Calculated properties

Q: What does ωB97M-V/SMD//B3LYP-D4 give for transition state 2 of the aqueous-phase Zn(OH)(H$_{2}$O)$_{2}$-TeH + HF reaction (Zn–Te scission, cluster model of ZnTe) (3 further explicit waters, etchant at 1 mol/L, a path on which the metal first binds the new group; at this point: Zn-Te breaks) (remark: a structure keeps a stray imaginary mode)?
A: The Zn(central)–Te(leaving) Wiberg index is 0.05, the IAO partial charge of the central Zn is 1.56 e and the IAO charge q(Te) of the leaving atom is -0.79 e.